{"compound": "AlAg3Y", "space_group": "P21/m", "method": "r²SCAN", "plasma frequency [eV]": 4.01, "root-mean-square Fermi velocity [×10⁵ m/s]": 5.63, "ρ0 × λ [×10⁻¹⁶ Ω m²]": 18.3, "lowest plasma frequency ωp [eV]": 3.05, "largest principal value of ωp [eV]": 4.70, "ρ0λ along the best axis [×10⁻¹⁶ Ω m²]": 14.2}
{"compound": "AgSbO(SeO3)2", "space_group": "Cmcm", "method": "HSE", "theoretical energy gap [eV]": 3.27}
{"compound": "Hf2AuN", "space_group": "Cmcm", "method": "r²SCAN", "E_f [eV per atom]": -1.28}
{"compound": "FePa2Th", "space_group": "Cmcm", "method": "r²SCAN", "ħω_p (intraband, unscreened) [eV]": 4.73, "smallest principal Drude plasma energy ħω_p [eV]": 3.70, "lowest plasmon excitation energy [eV]": 13.89, "quasi-static Q_LSPR (−ε1/ε2) at 633 nm": 0.25, "total solar absorptance of an opaque surface [%]": 29, "visible light transmittance of a 10 nm film [%]": 12}